First-principles data

According to r2SCAN meta-GGA, SrCu4P2 (R-3m) has an absorptive part of the interband relative permittivity at 3 eV of 11 and an absorptive part of the interband relative permittivity at 5 eV of 7.4.

According to r2SCAN meta-GGA, Ba8PdPt2In (P2/m) has a number of electrons in occupied 5s states per In atom of 1.8, a normalized first moment of the occupied In 5s projected density of states about EF of -5.11 eV, a number of electrons in occupied 5p states per In atom of 3.2 and a normalized first moment of the occupied In 5p projected density of states about EF of -0.83 eV.